With N12, we obtain for a (110)-oriented surface of Hf₄PdCu intermetallic (P4/mmm) (11.2 Å thick film) a work function of 3.56 eV.
Calculations on the (010) surface of Mg6S5Se (C2/m) (5.5 Å film) with SevenNet-0+D3(BJ) (machine-learned potential) yield a surface energy of 1.40 J/m².
Calculations on a (001)-oriented surface of sodium uranium oxide (Na₄UO₅) (I4/m) (9.2 Å thick film) with PBEsol+U yield an ionization potential of 4.14 eV.
With r²SCAN, we obtain for Hf₄RhCu intermetallic (P4/mmm) a lattice constant a of 3.211 Å and a lattice constant c of 10.84 Å.
With GGA-PBEsol, we obtain for neutral O in an interstitial position (Oᵢ) in RbNaTeBr₆ (P312) (27-atom cell, chemical potentials of the pure elements) a formation energy of -0.15 eV.
Calculations on a (101̄1)-oriented surface of hexagonal zirconium monoxide (P6̄2m) (5.2 Å thick film) with r²SCAN yield a surface energy of 1.69 J/m².
Calculations on molybdenum phosphide (MoP) (Pnma) with r²SCAN yield a density of 7.255 g/cm³, a mean distance to the nearest neighbour of 2.455 Å, a lattice constant a of 5.725 Å, a lattice constant b of 3.251 Å, a lattice constant c of 6.243 Å and a mean distance from P to its 8 nearest neighbours of 2.578 Å. As measured, MoP (hexagonal, P-6m2) has a density of 7.34 g/cm³ (298 K).
With PBEsol+U, we obtain for a (110)-oriented surface of TiGeO₄ (C2/m) (7.0 Å thick film) a calculated band gap of 3.03 eV.